Crystal & Case & Method & Remark & Ir–O bond length [angstrom] & Minimum Ir–Ir bond length [angstrom] & Length of the longest iridium–iridium bond [angstrom] & Ir–C bond length to the adsorbate [angstrom] \\
\hline
Ir(111)-(2×2) with 0.25 ML of O in fcc sites & surface Ir atom (bonded to O and 9 Ir, and to C of the adsorbate; 1.0 Å below the adsorbate-free surface's top heavy atom) beside reacted CoCp(CO)2 (split into C6H5CoO (on Ir) and CO (on Ir)), at a coverage of 0.98/nm² & r2SCAN+rVV10 & other products may be lower & 2.06 & 2.63 & 2.91 & 2.09 \\